r²SCAN+rVV10 run on a free-standing (11-20) film of 10 cation layers cut from wurtzite (P63mc) ZnO, with 1 NH3 taken up on each face per 29 Å² cell (remark: not checked against measurements) finished: tensile (+) or compressive (−) surface stress along the cell's 5.20 Å axis = -0.10 N/m, surface stress σs perpendicular to the 5.20 Å cell vector (negative if compressive) = 0.36 N/m, absolute in-plane shear surface stress parallel to the 5.20 Å cell edge = 0.00 N/m
r²SCAN+rVV10 run on a free-standing (100) film of 8 cation layers cut from tetragonal (P42/nmc) ZrO2, indexed on a 3.6 × 3.6 × 5.2 Å cell, with 1 HCl taken up on each face per 37 Å² cell (remark: not checked against measurements) finished: tensile (+) or compressive (−) surface stress along the cell's 5.20 Å axis = -1.14 N/m, surface stress σs perpendicular to the 5.20 Å cell vector (negative if compressive) = 2.20 N/m, absolute in-plane shear surface stress parallel to the 5.20 Å cell edge = 0.04 N/m